When HCOOH* → COOH* + H* on EtCp-precovered Ir(111) (1.2 EtCp/nm²) (supercell area of 1.61 nm²) is calculated with rev-vdW-DF2, the length of the breaking C-H bond in the transition state is 1.18 Å, the TS imaginary mode frequency with a frozen slab (absolute value) is 106 cm^-1, the net QTAIM charge on the adsorbate in the transition state is -0.40 e and the E_ZPE(TS) − E_ZPE(IS) is -0.06 eV.
We ran r2SCAN on an O atom (bonded to 2 In and 1 Ga at 1.91 to 2.05 Å) in a-InGaO (In:Ga = 1:2) (quenched structure 3, no defects) (remark: such values missed their lab check; a learned potential made the glass) and found that its ¹⁷O quadrupolar coupling constant C_Q is 5.21 MHz and its EFG asymmetry parameter η is 0.24.
We ran r2SCAN on an O atom (bonded to 1 In and 3 Zn; 3.08 Å from the defect) at interstitial H (charge -1; as H on metal; nearest metals Zn at 1.6 Å, In at 2.0 Å, In at 3.3 Å, In at 3.3 Å and Zn at 3.4 Å) in non-crystalline In–Ga–Zn oxide with [In]:[Ga]:[Zn] = 5:1:6 (remark: not checked against measurements; a learned potential made the glass; usually not the lowest form at this charge; without the cell's charged background, about 0.2 eV higher per unit of positive charge; with the core hole its sign may differ) and found that its O 1s XPS binding energy shift (initial-state approximation) referenced to the mean of all O sites in the defect-free film is -0.30 eV and its initial-state O 1s core-level shift (CLS) from the same atom's binding energy in the pristine structure is -0.03 eV.
When the gas-phase abstraction by CH3 from the iridium dicarbonyl Ir(EtCp)(CO)2, yielding Ir(cyclo[C(CHCH3)CHCHCHCH])(CO)2 and CH4 is calculated with r2SCAN-D4//ωB97X-D3(BJ) (remark: the same calculation in ωB97M-V missed its lab check on transition metals' reaction enthalpies), the ΔH_rxn at 298 K is -75.0 kJ mol⁻¹.
We ran r2SCAN on Ti substitution for W at the (103)[010] symmetric tilt GB in C11b-type WSi2 (replacing W at the grain-boundary plane, solute density 1/1.00 nm⁻²) (remark: not checked against measurements) and found that its bulk-to-segregation-site energy difference for the solute, substitutional in bulk WSi2 as reference (negative = exothermic segregation) is -0.09 eV.
When a surface Al atom (bonded to 9 Al, and to C of the adsorbate; 0.1 Å above the adsorbate-free surface's top heavy atom) beside reacted Mo(CO)6 (split into C6MoO5 (on Al) and O (on Al)) on bare Al(111) slab (surface coverage 0.91 nm⁻²) is calculated with r2SCAN+rVV10 (remark: other products may be lower), the Al-Al bond length (min) is 2.72 Å, the longest Al–Al bond length is 2.99 Å and the surface–adsorbate Al–C bond length is 1.92 Å.
When the reaction Ni(tmeda)Cl2* + Al(CH3)3* → Ni(tmeda)Cl* + Al(CH3)3Cl* on Ni(111) (tmeda: tetramethylethylenediamine) is calculated with optB88-vdW//rev-vdW-DF2 (remark: the same calculation in rev-vdW-DF2 missed its lab check; the path may rise further; only an estimate, as no saddle converged; the top lies below the separated reactants or products), the reaction barrier referenced to the separately adsorbed reactants is -0.29 eV.
When Si self-diffusion in bulk diamond-cubic Si (defect charge 0) is calculated with PBEsol (remark: not checked against measurements; not relaxed in its magnetic state), the formation energy of a Si vacancy, E_f^vac is 3.53 eV.
When a C interstitial in MoN (space group Pnma) (other low-lying configuration, C substitutes for a kicked-out N, 1 N nearest neighbours, distorted N sublattice, 0.52 Å off the nearest ideal N site) is calculated with r2SCAN+rVV10 on rescaled r2SCAN geometries (remark: not checked against measurements), the site energy relative to the r2SCAN minimum, C surrounded by 6 Mo with displaced host N, ZPE-uncorrected is 0.08 eV.
We ran PBEsol on copper interfacial diffusion at the coincidence-lattice interface of Rh(111) against O-terminated SiO2 α-quartz (0001) (13:4 lattice match, 13.9° rotation, strains of -1.5% and -1.5% in SiO2) (remark: the same calculation in r2SCAN missed its lab check; an idealized interface) and found that its E_seg relative to the most stable bulk Rh site (negative = bound) is -0.62 eV.
When the band of the C-H stretch of CH bonded to two C and two W (mixed with the C-H stretch of CH bonded to two C and W; one mode per cell) at the reacting site after the step aniline → NHPh* + H* (aniline dissociates at a bond to H) on bare tungsten (110) substrate (1.1 nm² surface cell) is calculated with PBEsol (remark: such values missed their lab check in r2SCAN+rVV10; the product may have lower forms), the harmonic frequency ω is 2948 cm^-1.
When the aqueous cleavage of the Ge-Ge bond of GeH3-GeH3 (a cluster model of germanium) by water (helped by NH3) (direct mechanism with no adduct intermediate, 3 additional explicit waters, etchant concentration 1 mol/L) is calculated with B3LYP-D4/C-PCM (remark: this method missed its lab check; ωB97M-V's barriers for Ge and SiGe are far above those from measured etch rates), the Gibbs free energy rise ΔG (25 °C, between the two barrier-defining points of ωB97M-V) is 134.3 kJ mol⁻¹.
We ran r2SCAN with half a core hole on the mean spectrum of 8 random O atoms in non-crystalline In–Ga–Zn oxide with [In]:[Ga]:[Zn] = 1:4:1 (defect-free, melt-quenched sample 7, broadened by 1 eV, energy scale aligned to the experimental peak of ZnO) (remark: such values missed their lab check; a learned potential made the glass) and found that its E_onset (O K-edge, σ = 0.25 Mb) is 532.26 eV, its O K-edge XAS centroid (528–548 eV) is 539.11 eV, its energy position of peak 1 of 2 in the O K-edge X-ray absorption near-edge structure is 535.3 eV and its energy of the 2nd of 2 peaks in the O K-edge XANES is 538.1 eV.
When V_O–N complex near the a-HfO2/a-SiO2 interface, model 2 (in the amorphous HfO2, 0.3 Å away from interface 1) is calculated with HSE06 (remark: one site in one model; a metastable level; this method missed its lab check), the ε(+2/+1) − E_VBM, a-HfO2 is 1.16 eV.
When an As dangling bond (backed by one As, one Ga and one In) with added NH2 near the interface of Al2O3 on As-terminated In0.5Ga0.5As(001) (1.3 Å into the In0.5Ga0.5As from interface 2, the lower As-terminated (001) face of In0.5Ga0.5As against Al2O3) is calculated with r2SCAN (remark: one site in one model; one charge is only metastable; a lower structure may be missing; the passivant also bonds to other atoms; the defect moves or rebonds away from this site; its depth differs with its charge; the same calculation in HSE06 missed its lab check), the thermodynamic charge-state transition energy (0/-1) from the valence band top of In0.5Ga0.5As is 0.49 eV, the thermodynamic charge-state transition energy (0/-2) from the valence band top of In0.5Ga0.5As is 0.45 eV and the thermodynamic charge-state transition energy (-1/-2) from the valence band top of In0.5Ga0.5As is 0.42 eV.
We ran HSE06 on N substituting for O in a stack of a-HfO2 and a-SiO2 between TiN(001) electrodes, with 1.7 extra O per nm² (9.2 Å from the electrode's outer plane at interface 2 (with the amorphous SiO2) and 1.6 Å from the boundary between the oxides, in the amorphous SiO2, at a site bonded to 2 Si, 8.6×10¹³ per cm²) (remark: one site in one model) and found that its equilibrium defect charge state at the electrode's Fermi level is -1 e, its number of electrons transferred from the defect to the electrode (Bader) is -0.45, its nearest-neighbor distance of the N atom, to Si is 1.680 Å and its nitrogen Bader charge is -2.25 e.
We ran r2SCAN+rVV10 on a surface Zr atom (bonded to 6 O, and to N of the adsorbate; 1.4 Å below the adsorbate-free surface's top heavy atom; one of 2 alike) beside intact adsorbed Hf(NEtMe)4 on ZrO2(-111) (monoclinic, hydroxylated, bridging OH at 4.5 nm⁻²) (surface coverage 0.75 nm⁻²) (remark: at best metastable, as a reacted form is lower; a bond of the surface opens) and found that its minimum Zr–O bond length is 2.08 Å, its distance from Zr to its farthest bonded O neighbor is 2.29 Å and its surface–adsorbate Zr–N bond length is 2.56 Å.
When the O vacancy in theta-Al2O3 (3-coordinate O site, mean O–Al bond length 1.83 Å, spin-only moments 0 μB (charge +2) and 1 μB (charge +1)) is calculated with HISS (remark: one charge is never the lowest (negative U); one vibration describes it poorly; such values missed their lab check), the Huang-Rhys parameter for charge state +2, from the relaxed geometry of charge state +1 is 64, the accepting-mode phonon energy ħΩ for charge state +2, along the +2/+1 configuration coordinate is 37 meV, the Huang-Rhys parameter for charge state +1, from the relaxed geometry of charge state +2 is 54, the accepting-mode phonon energy ħΩ for charge state +1, along the +2/+1 configuration coordinate is 40 meV, the full width at half maximum of the emission band at 0 K for electron capture at charge +2 is 0.50 eV and the FWHM at 0 K of the luminescence from hole capture by a centre of charge +1 is 0.65 eV.
When a Ti atom (bonded to 4 I, and to Co and 3 Si of the surface) of intact adsorbed TiI4 on pristine CoSi2(111) terminated by a complete Si–Co–Si triple layer (surface coverage 0.91 nm⁻²) is calculated with r2SCAN ΔSCF on r2SCAN+rVV10 geometries (remark: its lab check passed, but had no case like this; partly dissociated, with a bond stretched by over 18%; its calibration, in a metal, may not carry over; at best metastable, as a reacted form is lower; less sure for a transition metal in a compound), the Ti 2p3/2 core-level binding energy relative to E_F (calibrated against one experimental peak) is 454.82 eV.
When the etch step (*N)2SnF2 + HF(g) → (*N)SnF3···*NH (HF adding across the Sn-N back bond; once the site has reacted with 1 HF; Sn in place of the reacting Si atom; the site also has a dative bond to *NH2) on β-Si3N4(0001) with 6.0 NH2 and 6.0 NH per nm² (1.50 nm² cell) is calculated with transition-state theory on HSE06-D3(BJ)//r2SCAN+rVV10 (remark: r2SCAN+rVV10 missed its lab check on barriers), the base-10 logarithm of the reaction rate in s⁻¹ per unoccupied site, starting from the gaseous reactant at 1 Torr and 250 °C is 4.7, the base-10 logarithm of the reaction rate in s⁻¹ per unoccupied site, starting from the gaseous reactant at 1 Torr and 600 °C is 3.6, the log10 of the forward rate constant (s⁻¹) at 25 °C, starting from the adsorbed reactant is 4.3, the log10 of the forward rate constant (s⁻¹) at 250 °C, starting from the adsorbed reactant is 7.8 and the log10 of the forward rate constant (s⁻¹) at 600 °C, starting from the adsorbed reactant is 9.7.
When the aqueous cleavage of the Si-O bond of Si(OH)2-O in the ring Si(OH)2O(SiH2O) (a cluster model of strained SiO2) by HF with HCl (associative reaction path, 1 M etchant as a preformed complex, 3 added explicit waters) is calculated with PBE0-D3(BJ)/SMD//B3LYP-D4 (remark: this method missed its lab check), the ΔG‡(25 °C, largest rise from reactants or any earlier minimum) is 29.3 kJ mol⁻¹ and the log₁₀(k_TST/s⁻¹) per bond (25 °C, [preassociated etchant] = 1 M) is 7.7.
When an O atom (neighbours Ga at 1.85 Å (which has 4 O), Zn at 1.99 Å (4 O), Zn at 2.05 Å (4 O), Zn at 2.06 Å (4 O)) in non-crystalline In–Ga–Zn oxide with [In]:[Ga]:[Zn] = 2:1:3 (defect-free, melt-quenched sample 3, broadened by 1 eV, energy scale aligned to the experimental peak of ZnO) is calculated with LAK with a full core hole on r2SCAN geometries (remark: such values missed their lab check; a learned potential made the glass), the E_onset (O K-edge, σ = 0.25 Mb) is 532.74 eV, the O K-edge XAS centroid (528–548 eV) is 538.32 eV, the energy position of peak 1 of 2 in the O K-edge X-ray absorption near-edge structure is 535.6 eV and the energy of the 2nd of 2 peaks in the O K-edge XANES is 537.5 eV.
When a C atom (in C5H7O2; bonded to 3 H and C; C-C 1.49 Å) of reacted acetylacetone (enol) (split into C5H7O2 (on Hf) and H (on O)) on hydroxylated monoclinic HfO2(-111) slab carrying 2.3 terminal OH groups, 2.3 bridging OH groups and 2.3 H2O molecules per square nanometer of surface (surface coverage 0.76 nm⁻²) is calculated with r2SCAN ΔSCF on r2SCAN+rVV10 geometries (remark: its lab check passed, but had no case like this; other products may be lower), the E_B(C 1s) (adsorbate-free surface E_vac = 0, calibrated to one experimental line) is 289.55 eV.
When diffusion of the pair of substitutional Cl and a vacancy on N sites in bulk rock-salt TiN is calculated with RPBE (remark: not checked against measurements), the energy barrier for migration is 3.32 eV.
When a single palladium atom on the (111) face of platinum (no chemical reaction with the support) is calculated with PBEsol (remark: the same calculation in r2SCAN+rVV10 missed its lab check), the E_b = E_slab + E_atom − E_slab+atom is 3.67 eV.
When the reaction OH* + MeOH → OMe* + H2O (surface group's replacement) on amorphous InGaZnO4 with a surface OH density of 6.9 nm⁻² (cell area 1.16 nm²) is calculated with HSE06-D3(BJ)//r2SCAN+rVV10 (remark: not checked against measurements; one patch of a glass that a learned potential made; the barrier may be largely the molecule's release from another site), the ΔE‡ relative to the adsorbed reactants is 0.77 eV, the energy of the activated complex with the isolated reactants taken as zero is -0.12 eV, the E_a,rev (from adsorbed products) is 0.47 eV and the overall energy barrier including desorption (largest rise from any state to a subsequent one) is 0.92 eV.
When GaEt3 adsorbed on fluorinated bixbyite In2O3(111), with 3.4 bridging F per nm² (coverage 0.56 per nm², intact) is calculated with r2SCAN+rVV10 (remark: at best metastable, as a reacted form is lower in r2SCAN+rVV10), the total Bader charge summed over the adsorbate atoms, net of nuclear charge is 0.07 e and the adsorption-induced vacuum level shift is -0.12 eV.
When an interstitial O2 molecule in amorphous Ga-Zn oxide (Ga:Zn = 2:1) (mean over sites beside voids) is calculated with r2SCAN (remark: a learned potential made the glass; not checked against measurements, and a related check on crystals missed), the (0/2−) transition level below the conduction band is 0.67 eV, the (0/−) acceptor level below the conduction band is 0.72 eV and the (−/2−) double acceptor level below the conduction band is 0.63 eV.
When one H2 molecule in LaAlO3 in the amorphous state is calculated with transition-state theory on rev-vdW-DF2 on r2SCAN+rVV10 geometries (remark: not checked against measurements; a learned potential made the glass; for the intact gas, which may also react with the glass; uncertain by an order of magnitude or more; a real film may be far more permeable; in some cells the gas reacts beyond the saddle, or a lower path may be missing), the log₁₀[P/(mol m⁻¹ s⁻¹ Pa⁻¹)] for the dilute gas at 25 °C, 5-cell median is -39.4, the log₁₀[P/(mol m⁻¹ s⁻¹ Pa⁻¹)] for the dilute gas at 200 °C, 5-cell median is -29.9 and the log₁₀[P/(mol m⁻¹ s⁻¹ Pa⁻¹)] for the dilute gas at 400 °C, 5-cell median is -25.2.
When the gas-phase dissociation PtCl2(PMe3) → PtCl(PMe3) + Cl is calculated with PBE0-D3(BJ)//ωB97X-D3(BJ) (remark: not checked against measurements; includes a large, rough spin-orbit shift), the BDE at 0 K is 3.47 eV.
When an O atom (bonded to 4 In at 2.18 to 2.23 Å) in a-InZnO (In:Zn = 2:1) (quenched structure 3, no defects) is calculated with HSE06 on r2SCAN geometries (remark: such values missed their lab check; a learned potential made the glass), the ¹⁷O quadrupolar coupling constant C_Q is -1.81 MHz.
We ran PBEsol on the band of the antisymmetric C-H stretch of CH3 bonded to C (2 modes per cell) at the reacting site after the step (O)2Hf(NEtMe)2* + H2O → (O)2Hf(NEtMe)(OH)* + HNEtMe (earlier: Hf(NEtMe)4 binds at O-H and loses NEtMe as HNEtMe, then the grafted group loses NEtMe as HNEtMe to another O-H) on amorphous SiO2 with 4.1 OH/nm² (1.5 nm² surface cell) (remark: not checked against measurements; one small patch, and a learned potential made the glass; the product may have lower forms) and found that its I_IR per cell (E ⊥ surface) is 4.9 km/mol.